formula & symmetry & method & modulus of rigidity (G) [GPa] & tensile modulus [GPa] \\
\hline
TiHg2 & I4/mmm & r²SCAN & 31 & 83 \\